Computed values

1. tetragonal Y₅NiAu₄ [No. 123], (110) surface, film thickness 5.0 Å: HISS calculated electronic band gap 0.00 eV
2. monoclinic NiGeP₃ [No. 9], (010) surface, film thickness 5.3 Å: hybrid DFT (HSE06) calculated electronic band gap 0.00 eV
3. CdHgOSe [Pca21], (100) surface, 13.4 Å film: DFT (PBEsol) calculated electronic band gap 0.30 eV
4. monoclinic CoNiCu₄ [No. 8], (010) surface, film thickness 4.9 Å: DFT (PBEsol) calculated electronic band gap 0.00 eV